We ran SevenNet-l3i5 (machine-learned potential) on Pb₂AsTaO₆ [Fm3̄m] and found that its cell volume per atom is 14.1 Å3/atom. When Cu6Hg3As4S12 [R3] is calculated with DFT (PBE) (remark: doubtful: the gap is so narrow that the bands may be inverted), the m_h* (harmonic average over directions) is 0.209 mₑ.